CS2 in C2/c by HSE06+D3(BJ) => incompressibility 6 GPa